First-principles data

With DFT-r2SCAN, we obtain for interstitial Ag in amorphous W<sub>39</sub>Si<sub>23</sub>N<sub>38</sub> (initial guess: largest voids, structure relaxed, mean across sites) (remark: this method missed its lab check; a learned potential made the glass; an estimate, as the glass settled further at some sites; some hops end in hardly any well; single hops understate the barrier to diffusion) a solution energy at the easiest hop's saddle (against bulk Ag) of 2.89 eV.
Calculations on a Ga atom (neighbours O at 1.81, 1.84, 1.87 and 1.90 Å; nearest metal Zn at 3.18 Å; 4.14 Å from the defect) at an O vacancy holding one H (charge 0; as H on metal; the missing O was bonded to 4 In; nearest metals In at 2.2 Å, In at 2.3 Å, In at 2.6 Å, In at 2.7 Å and Ga at 3.6 Å) in underdense amorphous InGaZnO<sub>4</sub> of density 5.53 g/cm³ with LAK on r2SCAN geometries (remark: not checked against measurements; a learned potential made the glass; the isotropic part lacks core polarization; this form is never the stable one in HSE06) yield an isotropic ⁶⁹Ga hyperfine coupling of 78.4 MHz, a principal ⁶⁹Ga hyperfine value (smallest in size) of 74.5 MHz, a principal ⁶⁹Ga hyperfine value (middle in size) of 74.6 MHz and a principal ⁶⁹Ga hyperfine value (largest in size) of 86.1 MHz.
Calculations on a single Cr atom adsorbed at an A-type, square-microfaceted step of Pd(111) with transition-state theory on r2SCAN+rVV10 with PBEsol's prefactor (remark: this method missed its lab check on barriers; the slab's magnetism may be an artefact; the prefactor is assumed, and may be tenfold off) yield a rate per path of descending the step by exchange (25 °C) of 2.3e+07 s⁻¹, a rate per path of descending the step by exchange (100 °C) of 2.3e+08 s⁻¹, a rate per path of descending the step by exchange (250 °C) of 3.2e+09 s⁻¹ and a rate per path of descending the step by exchange (400 °C) of 1.4e+10 s⁻¹.
Calculations on Y-substituted polar orthorhombic HfO<sub>2</sub> with Y on 6.25% of cation sites and 1.56% of the O sites vacant to compensate it ((111) film, ε<sub>xx</sub> = ε<sub>yy</sub> = +2%, single SQS cell (Hf<sub>30</sub>Y<sub>2</sub>O<sub>63</sub>), lowest unconstrained switching pathway found, 32 f.u. switched) with HSE06 on r2SCAN+rVV10 geometries (remark: not checked against measurements; the saddle is unconfirmed) yield a switching barrier of 25.4 meV per formula unit.
Calculations on Ni<sub>i</sub> migration in zircon-type ZrSiO<sub>4</sub> (path: the lowest for long-range travel along one line, charge +2) with DFT-PBEsol (remark: not checked against measurements) yield a migration barrier of 0.68 eV and a migration volume (positive if pressure raises the barrier) of 2.2 Å³.
With r2SCAN+rVV10, we obtain for the reaction Bi (second layer) + Si (top layer) → Bi (top layer) + Si (second layer) (direct exchange between the top two layers; the two bonded atoms swap places directly, with no adatom or vacancy to help) on clean Si(001)-2×1 with +1.5% in-plane biaxial strain (2.44 nm² simulation cell) (remark: a bare dimer is flat rather than buckled in some state; on this stretched face a flat dimer may be lower) a zero-point correction to the activation barrier (from an intermediate) of -0.02 eV and a zero-point correction to the reaction energy of 0.02 eV.
Calculations on (Ca, Mo) co-doped monoclinic ZrO<sub>2</sub> (P21/c) with 6.25% Ca and 6.25% Mo on the cation sites (unstressed, disorder represented by a single Zr<sub>28</sub>Ca<sub>2</sub>Mo<sub>2</sub>O<sub>64</sub> quasirandom cell) with DFT-HSE06 (remark: not checked against measurements) yield a calculated band gap (counting any defect levels) of 3.35 eV.
With rev-vdW-DF2, we obtain for the reaction CHF2* → CF2* + H* on Rh(100) (remark: not checked against measurements) a reaction energy (each species adsorbed separately) of -0.55 eV.
Calculations on Cl bound to the Ti vacancy in RuTi (Pm-3m) (8 Ru and 5 Ti around Cl, counting Ti vacancy formation relative to pure Ti, Cl supplied by HCl with loss of H<sub>2</sub>) with r2SCAN+rVV10 on rescaled r2SCAN geometries (remark: not checked against measurements) yield a solution energy (without zero-point energy) of 5.54 eV and a solution energy (with zero-point energy from r2SCAN) of 5.53 eV.
With G0W0@ωB97X-D3(BJ)//ωB97X-D3(BJ), we obtain for gaseous Ru(CO)4(py) (name: tetracarbonyl(pyridine)ruthenium) (remark: not checked against measurements) a binding energy of occupied level 13 (counted from the highest, with levels of like energy grouped) of 15.5 eV, a binding energy of occupied level 14 (counted from the highest, with levels of like energy grouped) of 15.7 eV, a binding energy of occupied level 15 (counted from the highest, with levels of like energy grouped) of 15.8 eV, a binding energy of occupied level 16 (counted from the highest, with levels of like energy grouped) of 17.1 eV, a binding energy of occupied level 17 (counted from the highest, with levels of like energy grouped) of 17.2 eV and a binding energy of occupied level 18 (counted from the highest, with levels of like energy grouped) of 18.2 eV.
With r2SCAN+rVV10//rev-vdW-DF2, we obtain for the reaction Ru(cymene)(tmm)* → Ru(cymene)* + tmm* on Ru(0001) precovered with 7.5 CO per nm² (1.59 nm² cell, cymene: p-cymene, tmm: trimethylenemethane) (remark: the same calculation in rev-vdW-DF2 missed its lab check on clean surfaces' barriers; the path may rise further; only an estimate, as no saddle converged) an activation barrier from the adsorbed reactant of 0.91 eV.
With r2SCAN + T-matrix, we obtain for Sb<sub>Al</sub> in sapphire (aluminum(III) oxide) (neutral charge state) (remark: not checked against measurements) a lowest resonant phonon-scattering frequency (sharp or broad, from the scattering phase shifts) of 3.9 THz.